Task: estimate the harmonic transition-state theory on rev-vdW-DF2 result for CHCHCCH(ads) → CHCCHC(ads) + H(ads) on the Ir(211) surface (remark: this method missed its lab check on barriers).
Answer: log10 of the forward rate coefficient in s⁻¹ at 200 °C 7.3, log10 of the forward rate coefficient in s⁻¹ at 300 °C 8.4, log10 of the forward rate coefficient in s⁻¹ at 400 °C 9.2 and log₁₀(k_−1/s⁻¹), reverse step, per site with θ = 1 for each reacting adsorbate, T = 300 °C 6.8

Task: estimate the HSE06-D3(BJ) on r2SCAN+rVV10 geometries result for an α-In₂Se₃ homobilayer in the AbBcA BaCcB configuration with both tetrahedrally coordinated sides at the outer surfaces (layers pressed together at 8 GPa, registry given from bottom to top, anions as capital letters) (remark: not checked against measurements; a layer's own planes slip at some shifts, so it may keep its form only by symmetry; the stacking is a saddle in r2SCAN+rVV10 once the layers' own planes may shear).
Answer: electrostatic potential difference (vacuum above minus vacuum below) 55.9 mV

Q: What does ωB97M(2)//PBE0-D3(BJ) give for the gas-phase reaction cyclo[CH2CH2CH2CH2CH2CH2CHCH] → cyclo[CH2CH2CH2CH2CHCHCHCH] + H2 (remark: the same calculation in ωB97M-V missed its lab check on main-group barriers)?
A: The single-step activation enthalpy at 298 K is 278.2 kJ mol⁻¹.

Task: estimate the CCSD(T)//ωB97X-D3(BJ) result for the gas-phase dissociative electron attachment e⁻ + TeMe(SH) → TeMe⁻ + SH (remark: not checked against measurements).
Answer: reaction threshold energy from thermochemistry at 0 K 0.50 eV